Simulation summary

We ran transition-state theory on ωB97M-V//r²SCAN+rVV10 on the reaction MoOF4 → MoOF3* + F* at a full inhibitor layer of (dimethylamino)trimethylsilane (bound by SiMe3(NMe2) + H* → SiC3H9* + C2H7N; 2.8 per nm²) on amorphous SiO<sub>2</sub> with 4.1×10¹⁴ OH/cm² (10 Pa gas pressure, 1.45 nm² cell) (remark: not checked against measurements; a product has no bond to the surface, and might desorb; an unconfirmed saddle; one patch of a glass that a learned potential made; the product can fall back, so it assumes a further step that takes 1 s; the slab has a lower form; with estimated vibrations) and found that its log10(net TOF / s⁻¹) at 250 °C, without competing reactions is -7.6, its log10(net TOF / s⁻¹) at 400 °C, without competing reactions is -8.9 and its log10(net TOF / s⁻¹) at 550 °C, without competing reactions is -9.8.